DFT results

formula; space group; system; functional; remark; result; measured
Si6TaTiW; P2; [001] axis strained by +3%, remaining dimensions unchanged; r2SCAN; -; "mean nearest-neighbour distance 2.543 Å; shortest bond length from W to its first coordination sphere 2.572 Å; longest W–neighbour distance in the first coordination sphere 2.828 Å"; -
hcp Ru; P63/mmc; -; r2SCAN+D3(BJ); -; frequency of the lowest Γ-point optical mode (negative values denote imaginary frequencies) 201.8 1/cm; -
CuGaSi; P4/nmm; -3% biaxial strain in the (001) plane; PBE; -; "DOS within ~0.2 eV of EF 0.279 states/eV per atom; ⟨σ∥⟩ (tension positive) -2.349 GPa"; -
C5GePb6; P31m; -; PBE+D3(BJ); -; volume per atom 20.3 Å^3/atom; -
GeIn2S2Te2; Imm2; -; SevenNet-l3i5 (machine-learned potential); -; E_f -0.24 eV/atom; -
AgAuCuSn; P3m1; -; r2SCAN; -; volume per atom 19.7 Å^3/atom; -
Mn4Se3Te; Pmm2; -3.6% [100] uniaxial strain; PBE; -; magnetic moment per atom 0.00 μB per atom; -
GeSc2Te4; R-3m; -; rVV10; -; E_f -0.83 eV/atom; -
lead-tin yellow type I (O4Pb2Sn); P42/mbc; at a pressure of 2 GPa; PBE; -; relative volume change -3.778 %; -
CoCuNi2; C2/m; (001) plane strained biaxially by -1%; PBEsol; -; "DOS within ~0.2 eV of EF 1.057 states/eV per atom; ⟨vF⟩ 2.595 10⁵ m/s; spin polarisation near the Fermi level -67.61 %; max. atomic spin moment ms 1.652 Bohr magnetons; E_strained − E_unstrained 2.367 meV per atom; ⟨σ∥⟩ (tension positive) -3.540 GPa"; -
HfSSe; -; sheet, -1% biaxial strain in its plane; HSE06@PBE; -; conduction band minimum below the vacuum level 4.71 eV; -
CoNiSn8; C222; -; MACE-MPA-0 (machine-learned potential); -; frequency of the lowest Γ-point optical mode (negative values denote imaginary frequencies) 41.52 1/cm; -
TiNbSi2; Fm-3m; -; PBEsol; -; E_f -0.31 eV/atom; -
CdSSeZn; Cm; (010) plane strained biaxially by +3%; SCAN; -; conduction-band effective mass 0.12 mₑ; -
Cu3PtSn4; P2/m; -; PBE; -; "lattice constant a 5.219 Å; lattice constant b 4.218 Å; unit-cell edge length c 7.191 Å; density ρ 9.025 g/cm³; mean nearest-neighbour distance 2.664 Å; lattice angle β of the conventional cell 90.12 degrees"; -
B1 LaSb; -; -; PBE; -; "lattice constant a 6.546 Å; density ρ 6.172 g/cm³; mean nearest-neighbour distance 3.273 Å"; a = 6.47 Å (rock-salt)
FeCoPt; C2/m; +3% biaxial strain in the (100) plane, other dimensions held; PBEsol; doubtful; E_strained − E_unstrained 33.33 meV per atom; -
BiO4V; Cmmm; -; PBEsol; doubtful; DOS within ~0.2 eV of EF 0.098 states/eV per atom; -
FeGeNb4Si2; I4/mcm; -; PBE; -; "lattice constant a 10.00 Å; unit-cell edge length c 4.988 Å"; -
HfN2Ti; P4/mmm; -; r2SCAN; -; volume per atom 10.6 Å^3/atom; -
CdHgMn2S4; P3m1; -; HSE06; not the ground state; computed E_gap 1.31 eV; -
GeSi3VW; P4mm; -; PBEsol; -; volume per atom 13.4 Å^3/atom; -
SnGe; F-43m; -1.5% biaxial strain in the (110) plane, other dimensions held; PBE; -; "mean nearest-neighbour distance 2.663 Å; shortest bond length from Ge to its first coordination sphere 2.663 Å; longest Ge–neighbour distance in the first coordination sphere 2.671 Å"; -
NaLaHf2Te6; Amm2; -; RPBE; doubtful: it includes the strain energy of another functional's geometry; E_f -0.80 eV/atom; -